DFT results

| Formula | Space group | Theory | Compression modulus [GPa] |
|---|---|---|---|
| hexagonal Y5AgBi3 | No. 193 | r²SCAN | 63 |